DFT results

* MoGeSi (Pmn21), (100) surface, 5.1 Å film: r²SCAN density of states within about 0.2 eV of the Fermi level 0.574 states/eV per atom
* In2BrI(110) (Amm2), 9.8 Å thick film: PBE electron affinity 3.44 eV
* Pt (Fm-3m), (111) surface, 11.5 Å film: PET-OMAD-S (machine-learned potential) surface energy 1.59 J/m² [measured: Pt (Fm-3m): mean surface energy = 2.28 J/m² (solid at melting point)]
* CdTeMoO6 (P-421m): PBE (remark: doubtful: it includes the strain energy of another functional's geometry) formation energy -1.39 eV per atom
* SrMg2Bi2 (P-3m1): PBE+D3 calculated widest gap near the Fermi level 0.412 eV, calculated gap between filled and empty levels 0.412 eV
* Ag2NiSn (P4/nmm): PET-OMat-S (machine-learned potential) volume 17.1 Å³ per atom
* Ga3PAs2 (Pmm2), S dopant on an As site (site 3 of 3), 1 out of 8: PBEsol calculated widest gap near the Fermi level 0.500 eV, calculated gap between filled and empty levels 0.000 eV
* AlN, (10-10)-cut slab, ~8 Å thick, outermost Al replaced by Sc: PBEsol mean distance to the nearest neighbour 1.899 Å, height between the outermost atoms 6.618 Å, distance from a replaced site to the nearest atom of the rest of the film 1.991 Å
* InGa3C3(11-20) (P-6m2), 6.9 Å thick film: PBEsol mean distance to the nearest neighbour 2.001 Å, distance between the film's outermost nuclei 5.475 Å, shortest distance between two atoms 1.916 Å
* fcc Au, neutral Au self-interstitial, 27 atoms per supercell, pure elements as reference: PBEsol formation energy 6.12 eV
* Pb4S3Se(10-10) (R-3m), 3.6 Å thick film: PBEsol surface energy 0.48 J/m²
* Cd2ZnTe3 (C2): HSE06@PBE calculated band gap 1.64 eV
* GeSiO4 (Cmmm), Ga dopant on a Si site, 1 out of 4: PBE substitution energy 4.04 eV
* BaFe2PAs (I4mm), Cs dopant on a Ba site, 1 out of 5: PBEsol density of states within about 0.4 eV of the Fermi level 0.774 states/eV per atom
* HfN(10-10) (P6_3/mmc), 5.4 Å thick film: PBEsol work function 3.85 eV [measured: HfN (Fm-3m): work function = 3.7 eV]
* monoclinic RbTaO3 (C2/m): PBEsol formation energy -2.69 eV per atom